Calculated properties

## W3Mo3Co4Be2C2 [F-43m]
r2SCAN results
magnetic moment per atom: 0.00 μB per atom

## TiFeB2O6 [P1]
r²SCAN+U results
crystallographic density Dx: 3.51 g/cm3
energy above the convex hull of competing phases: 62 meV/atom

## ScTiCo2 [Fm-3m]
r2SCAN results
bulk modulus B: 129 GPa

## CoMo [P21/m], (010) face
r2SCAN results
work function Φ: 4.81 eV